DFT results

When Si (elemental silicon) in No. 227 (sheared along [1-10] on (110), cell otherwise free to relax) is calculated with DFT (r2SCAN), the bond length d of the most stretched Si–Si pair at a shear strain of 17.5% is 2.367 Å, the bond length d of the most stretched Si–Si pair at a shear strain of 21% is 2.371 Å, the bond length d of the most stretched Si–Si pair at a shear strain of 24.5% is 2.375 Å, the bond length d of the most stretched Si–Si pair at a shear strain of 28% is 2.378 Å, the bond length d of the most stretched Si–Si pair at a shear strain of 31.5% is 2.382 Å and the bond length d of the most stretched Si–Si pair at a shear strain of 35% is 2.386 Å. We ran DFT (r2SCAN) on CoSi2 (cobalt disilicide) in No. 225 (fluorite-type structure, in uniaxial strain normal to (100), lateral lattice held) (remark: run without spin, though a magnetic state lies lower at the highest stress; past the first instability in r2SCAN) and found that its d(Si–Si) (most elongated Si–Si bond, tensile strain ε = 45%) is 3.852 Å, its d(Si–Si) (most elongated Si–Si bond, tensile strain ε = 48%) is 3.931 Å, its d(Si–Si) (most elongated Si–Si bond, tensile strain ε = 51%) is 4.011 Å, its d(Si–Si) (most elongated Si–Si bond, tensile strain ε = 54%) is 4.091 Å, its d(Si–Si) (most elongated Si–Si bond, tensile strain ε = 57%) is 4.171 Å and its d(Si–Si) (most elongated Si–Si bond, tensile strain ε = 60%) is 4.250 Å.